Simulation summary

According to PBEsol on HSE06 geometries, a Ga_N center in wurtzite gallium mononitride in P6_3mc (charge +1, spin 3/2, about C3v symmetry, nucleus: Ga with 4 N at 1.92 to 1.96 Å, 4.94 Å from the atom with the most spin, mean of 3 alike) (remark: the isotropic part lacks core polarization) has a ⁶⁹Ga isotropic hyperfine coupling of 10.5 MHz and a Ga-69 dipolar hyperfine constant A_dip (A∥ = A_iso + 2A_dip) of 1.58 MHz.